{"formula": "Cu1 Ga1 Hg2 S1 Se3", "sg": "P1", "xc": "PBEsol", "compression modulus [GPa]": 62}
{"formula": "Ag2 Cd1 Ge1 S1 Se3", "sg": "Cm", "xc": "PET-MAD-S 1.6+D3(BJ) (machine-learned potential)", "compression modulus [GPa]": 51}
{"formula": "Co1 Pt1 Si4", "sg": "R-3m", "xc": "PET-OMat-S (machine-learned potential)", "compression modulus [GPa]": 163}
{"formula": "Ge3 S2 Sn3 Te4", "sg": "Cm", "xc": "r2SCAN", "compression modulus [GPa]": 29}
{"formula": "Mg1 P2 Rb4", "sg": "R-3m", "xc": "PBEsol", "compression modulus [GPa]": 15}
{"formula": "Al1 N4 Sc1 Y2", "sg": "Pmmm", "xc": "PET-MAD-S 1.6 (machine-learned potential)", "compression modulus [GPa]": 173}
{"formula": "Nb1 Ru5", "sg": "P-62m", "xc": "PBEsol", "compression modulus [GPa]": 306}
{"formula": "Ba4 Ge1 O4 Se4 Si1", "sg": "Pm", "xc": "MACE-MPA-0 (machine-learned potential)", "compression modulus [GPa]": 35}
{"formula": "S1 Se2 Y2", "sg": "Immm", "xc": "PET-MAD-S 1.6+D3(BJ) (machine-learned potential)", "compression modulus [GPa]": 47}
{"formula": "Ag1 Au3 Cu2", "sg": "P4/mmm", "xc": "HSE06", "compression modulus [GPa]": 131}
{"formula": "M'-LuTaO4", "sg": "P2/c", "xc": "r2SCAN", "compression modulus [GPa]": 149}
{"formula": "CaS2", "sg": "Immm", "xc": "SevenNet-l3i5 (machine-learned potential)", "compression modulus [GPa]": 42}
{"formula": "La2HfZrN2O4", "sg": "C2", "xc": "SevenNet-0 (machine-learned potential)", "compression modulus [GPa]": 158}
{"formula": "Ga3 Mo1 Zn3", "sg": "R-3m", "xc": "PBEsol", "compression modulus [GPa]": 117}
{"formula": "Ge2 Rh1", "sg": "I4/mcm", "xc": "PBEsol", "compression modulus [GPa]": 157}
{"formula": "Hf4 Rh1 Zn1", "sg": "P4/mmm", "xc": "PET-MAD-S 1.6 (machine-learned potential)", "compression modulus [GPa]": 119}
{"formula": "Ag2 Mg1 S4 Si1", "sg": "P-42m", "xc": "PBEsol", "compression modulus [GPa]": 68}
{"formula": "Cd4Hg2STe5", "sg": "P3m1", "xc": "Stillinger-Weber (force field)", "compression modulus [GPa]": 46}
{"formula": "Ti5Cr", "sg": "P-1", "xc": "PBEsol", "compression modulus [GPa]": 124}
{"formula": "As4 Cu2 Si1 Sn1", "sg": "I-42m", "xc": "PET-OMAD-S (machine-learned potential)", "compression modulus [GPa]": 73}
{"formula": "Ca2 Ga1 O6 Pt1", "sg": "R-3", "xc": "PBEsol", "compression modulus [GPa]": 172}
{"formula": "MgZnHfO4", "sg": "Imma", "xc": "PET-OMat-S+D3(BJ) (machine-learned potential)", "compression modulus [GPa]": 147}
{"formula": "Al3 Cu1 Ni2 Y3", "sg": "P-62m", "xc": "PBEsol", "compression modulus [GPa]": 98}
{"formula": "Hf1 Nb1 Ru3 Ta1", "sg": "P4mm", "xc": "MACE-MPA-0 (machine-learned potential)", "compression modulus [GPa]": 179}